DFT results

| Formula | Space group | System | Method | Remark | Result |
|---|---|---|---|---|---|
| intermetallic CuIn2Sn2 | #15 | - | LDA (VWN) | doubtful: the k-mesh, or the interpolation on it, may be too coarse | N(E) within ~0.2 eV of E_F 0.349 states/eV per atom |
| TlInSSe | P4/mmm | +2.4% biaxial strain in the (100) plane | PW91 | - | N(E) within ~0.2 eV of E_F 0.549 states/eV per atom; average electron speed at the Fermi level 6.685 10⁵ m/s; E_strain 6.610 meV atom⁻¹; average in-plane normal stress (+ tensile, − compressive) 1.619 GPa |